amorphous SiO2 surface with an OH density of 4.1 nm⁻², reaction O-H* + MoCl5 → O-MoCl4* + HCl at a full inhibitor layer of 1,2,4-triazole (bound by triazole + OH* → C2H2N3* + H2O; 3.4 per nm²), 1.45 nm² cell, gas at 10 Pa by transition-state theory on r2SCAN+rVV10 (remark: not checked against measurements; one patch of a glass that a learned potential made; the slab has a lower form; with estimated vibrations) -> log10 of the net rate per site in s⁻¹, ignoring competing reactions (250 °C) -21.1, log10 of the net rate per site in s⁻¹, ignoring competing reactions (400 °C) -16.5, log10 of the net rate per site in s⁻¹, ignoring competing reactions (550 °C) -13.5
bare W(110), reaction Mo(CO)6 → Mo(CO)5* + CO* at a full inhibitor layer of ethanol (bound by EtOH → C2H5O* + ½ H2; 6.7 per nm²), less one molecule per cell,, 1.48 nm² cell, gas at 10 Pa by transition-state theory on r2SCAN+rVV10 (remark: not checked against measurements; from a constrained structure, not a true saddle; other bonds change too; the inhibitors move aside, over an unknown barrier; the reference layer relaxed to a lower form; the top may be a constrained point on the way into the layer; with estimated vibrations) -> log10 of the net rate per site in s⁻¹, ignoring competing reactions (150 °C) -16.6, log10 of the net rate per site in s⁻¹, ignoring competing reactions (250 °C) -13.8, log10 of the net rate per site in s⁻¹, ignoring competing reactions (350 °C) -11.9